Calculated properties

Q: What does r2SCAN + T-matrix and Boltzmann transport give for a beryllium-for-silicon substitution in 3C-silicon carbide (space group No. 216) (1 × 10²⁰ cm⁻³ defects in the -1 charge state, 1 unpaired electron each, excluding scattering by free carriers) (remark: this method missed its lab check on dopants that give free carriers; the defect's scattering is probably a little low; leaves out scattering by the defect's spin or reorientation; may not be converged in the phonon mesh)?
A: The relative reduction in κ_ph (300 K) is 43 % and the additional thermal resistivity at 300 K is 1.5 m K/kW.